[HSEsol] CuRb₂SbBr₆ (Fm3̄m): calculated energy band gap = 1.07 eV
[DD-r2SCANH with spin-orbit coupling] Hg₂SO₄ (P2/c): calculated energy band gap = 4.27 eV